Calculated properties

hafnium silicate (HfSiO<sub>4</sub>) in I4<sub>1</sub>/amd, vacancy–Si complex (V<sub>Hf</sub>–Si<sub>Hf</sub>), charge 0, spin 1, about C1 symmetry, nucleus: Si with 4 O at 1.61 to 1.70 Å, 1.7 Å from the atom with the most spin by hybrid DFT (HSE06) (remark: the isotropic part lacks core polarization) => Fermi-contact hyperfine coupling a for silicon-29 16.3 MHz, anisotropic part b of the silicon-29 hyperfine interaction (where A∥ = a + 2b) -0.55 MHz
alpha-quartz silica in P3<sub>2</sub>21, Zr–F complex (Zr<sub>Si</sub>–F<sub>O</sub>), charge 0, spin 1/2, about C1 symmetry, nucleus: Si with 3 O at 1.61 to 1.62 Å and 1 F at 1.69 Å, 3.01 Å from the atom with the most spin by PBEsol on HSE06 geometries (remark: this charge is never the stable one; the isotropic part lacks core polarization) => Fermi-contact hyperfine coupling a for silicon-29 -145 MHz, anisotropic part b of the silicon-29 hyperfine interaction (where A∥ = a + 2b) -12.2 MHz
4H-silicon carbide, Sc–Cl complex (Sc<sub>Si</sub>–Cl<sub>C</sub>), 4H polytype, charge +1, spin 1/2, on the quasi-cubic site of C and the quasi-cubic site of Si, about Cs symmetry, nucleus: Si with 3 C at 1.83 to 1.84 Å, 1 Cl at 2.53 Å and 2 Si at 2.60 to 2.61 Å, with the most spin by PBEsol on HSE06 geometries (remark: the isotropic part lacks core polarization) => Fermi-contact hyperfine coupling a for silicon-29 -96.7 MHz, anisotropic part b of the silicon-29 hyperfine interaction (where A∥ = a + 2b) -43.7 MHz
diamond cubic Si in Fd-3m, Sn on Si's site next to interstitial Ni, charge +1, spin 1/2, about Cs symmetry, nucleus: Si with 4 Si at 2.34 to 2.36 Å, 4.57 Å from the atom with the most spin, mean of 2 alike by PBEsol on HSE06 geometries (remark: sensitive to the k-mesh; the isotropic part lacks core polarization) => Fermi-contact hyperfine coupling a for silicon-29 -1.90 MHz, anisotropic part b of the silicon-29 hyperfine interaction (where A∥ = a + 2b) -2.23 MHz